Computed values

Compound & System & Theory & Remark & Result \\
\hline
reaction CpH* → (Cp)* + H* on Al/Ni-terminated NiAl(110) precovered with 6.4 Al(CH3) per nm² & 0.94 nm² cell & harmonic transition-state theory on rev-vdW-DF2 & this method missed its lab check on clean surfaces' barriers; the layer rearranges into a higher form than its reference, and a lower one may exist & log10 of the forward rate constant in s⁻¹ at 200 °C -12.5; log10 of the forward rate constant in s⁻¹ at 300 °C -8.4; log10 of the forward rate constant in s⁻¹ at 400 °C -5.5; lg(k$_{rev}$/s⁻¹) at 300 °C, site-normalised, unit coverages 0.7; log10 of the unblocked reaction probability per gas-surface encounter at 300 °C (no blocking by the layer) -21.9 \\
one Ga atom on free-standing monolayer 1H-MoS2 with a vacancy of one Mo and three of its S neighbours (cut from the upper face) & - & RPBE on r2SCAN+rVV10 geometries & the same calculation in r2SCAN+rVV10 missed its lab check & depth of the deepest binding site below the free-atom energy (positive if bound) 2.28 eV; penetration transition-state energy vs. free atom -1.68 eV; energy relative to an adatom on the pristine sheet at its deepest site -1.53 eV; ΔE$_{TS}$ for passing through the sheet (ref. adatom on pristine sheet) -0.93 eV \\
amorphous InGaZnO$_{4}$ with a low mass density of 5.53 g cm⁻³ & Zn atom (bonded to 4 O; 3.86 Å from the defect) at an O vacancy holding two H (charge +2; as one H on metal and a hydroxyl; the missing O was bonded to 4 In; nearest metals In at 2.3 Å, In at 2.3 Å, In at 2.3 Å, In at 2.6 Å and Ga at 3.6 Å) & LAK on r2SCAN geometries & such values missed their lab check; a learned potential made the glass; the sign means little, as η is near 1 & C_Q (e²qQ/h) of ⁶⁷Zn -21.1 MHz \\
silicon (100) surface in the 2×1 reconstruction with one fluorine atom at each end of every dimer & etch step (*Si)2(*SiF)SiF + HF(g) → (*Si)2SiF2 + *SiHF (HF breaking the Si-Si dimer bond; biaxially strained by -2%), 1.14 nm² cell & r2SCAN+rVV10 & this method missed its lab check on barriers & E$_{a}$ (from the adsorbed state) 1.56 eV; E$_{TS}$ (relative to separated reactants) 1.13 eV; reverse activation energy 2.73 eV; overall forward barrier (maximum energy rise between any two states in reaction order) 1.56 eV \\
one excess Cd atom in hydrogenated a-SiN at 20 at.% H & mean over cells' lowest sites & r2SCAN+rVV10 on r2SCAN geometries & not checked against measurements; the glass is a bond-switching model & ε(0/2+) − E$_{v}$ 1.48 eV \\
hydroxylated m-HfO$_{2}$(-111) slab with 2.3 singly coordinated and 2.3 bridge-bonded OH groups per nm² of surface & Cl atom (in Cl3MoO; bonded to Mo, and to Hf of the surface; Cl-Mo 2.56 Å, Cl-surface Hf 2.62 Å) of the adsorbed product of the step O-H* + MoOCl4 → O-MoOCl3* + HCl, coverage 0.76 per nm² & HSE06 ΔSCF on r2SCAN+rVV10 geometries & not checked against measurements; the product may have lower forms & ΔBE(Cl 2p3/2) vs. Cl bonded to Mo in MoOCl$_{4}$(g) -2.27 eV \\
Ga dangling bond (backed by three N) with added Cl near the interface of Al2O3 on Al0.25Ga0.75N(0001) & 0.8 Å into the Al0.25Ga0.75N from interface 1, the Ga face, (0001), of Al0.25Ga0.75N against Al2O3 & r²SCAN & one site in one model; the site was built around H, so may be tight; a lower structure may be missing; not checked against measurements & E$_{bind}$ of Cl (isolated-atom reference, positive = stable against loss of the atom), same charge 0 with and without the atom 3.09 eV; binding energy of Cl in the p-type limit (E$_{F}$ at the Al$_{0.25}$Ga$_{0.75}$N VBM, free-atom reference, positive if bound) 0.78 eV; Cl removal energy referenced to the free atom at E$_{F}$ = (E$_{c}$ + E$_{v}$)/2 of Al$_{0.25}$Ga$_{0.75}$N (positive if bound) 2.23 eV; energy cost of removing the bound Cl as a free atom with E$_{F}$ at the conduction band edge of Al$_{0.25}$Ga$_{0.75}$N 3.01 eV \\
Ti(CH3CH(CH3)OH)(CH3CH(CH3)O)(NH) adsorbed on N/Ti-terminated TiN(100) & - & rev-vdW-DF2 & some starts fell apart, so it may be short-lived & net Bader charge of the adsorbate -0.21 e; ΔWF on adsorption, 1.34 nm² per adsorbate -0.42 eV; highest harmonic wavenumber of the adsorbate 3419 cm-1 \\